1. CdN6 [C2], +1.2% uniaxial strain along [100]: hybrid DFT (HSE06) calculated E_g 3.51 eV